First-principles data

formula & functional & length of the Ag-O bond to the dissociating ligand before dissociation [angstrom] & overall Wiberg-Mayer bond order between the leaving ligand and the rest of the complex & relaxed force constant of the dissociating bond [N/m] & total Bader charge of the departing ligand in the reactant complex [e] & electronic dissociation energy with fragments kept at their geometries in the reactant [kJ/mol] \\
\hline
the gas-phase reaction AgCl(OH2) → AgCl + H2O & PBE0-D3(BJ) & 2.218 & 0.18 & 75 & 0.08 & 78 \\